According to r²SCAN on r²SCAN+rVV10 geometries, a surface O atom (bonded to Si, and to Si of the adsorbate; 0.3 Å below the adsorbate-free surface's top heavy atom; one of 2 alike) beside the adsorbed product of the step O-H* + O-Si(nPr)Cl2* → (O)2Si(nPr)Cl* + HCl (earlier: Si(nPr)Cl3 binds at O-H and loses Cl as HCl) on a-SiO2 functionalized with OH at 4.1 groups/nm² (areal coverage of 0.69 per square nanometer) (remark: one small patch, and a learned potential made the glass; the surface is metastable, as it has a lower form; the product may have lower forms) has a Bader charge on O in the ground state of -1.61 e, a QTAIM charge of O in the presence of the core hole, including the hole's charge of -0.90 e and a spread of the O 1s initial-state shifts across like atoms (highest minus lowest) of 0.26 eV.